DFT results

Na₂SeI₄ (space group I4/mmm) | DFT-HSE06 | calculated minimum direct energy gap 2.407 eV | directionally averaged hole effective mass (harmonic mean) 1.417 m_0 | second-order elastic constant C11 36.06 GPa | second-order elastic constant C12 4.44 GPa | second-order elastic constant C13 1.02 GPa | second-order elastic constant C33 22.95 GPa
TaNbPt8 (space group P4/m) | r²SCAN+SOC | formation enthalpy -0.56 eV/atom